Simulation summary

DFT (r2SCAN) predicts that Ti2TaNbAl12 (Pmmm) (+2% uniaxial strain along [100]) has a first-shell Al bond distance (max.) of 2.905 Å and an avg. transverse strain ε_T of -0.468 %.